First-principles data

Compound, System, Method, Remark, ¹⁷O C_Q [MHz]
"a-InGaZnO4 (low density, 4.75 g/cc)", "O atom (bonded to 1 In and 2 Ga; 2.84 Å from the defect) at interstitial H (charge -1; as H on metal; nearest metals Zn at 1.7 Å, In at 1.8 Å, Zn at 2.9 Å, In at 3.2 Å and Ga at 3.3 Å)", HSE06 on r2SCAN geometries, such values missed their lab check; a learned potential made the glass; usually not the lowest form at this charge, 5.77